Computed values

* AlGaSe3 (R3c, No. 161), (11-20) surface plane, 12.9-Å-thick slab: LDA (remark: doubtful: the cells may differ in a second way, such as a distortion that only some of them made, so their differences needn't come from the stated change) ionization potential 6.2 eV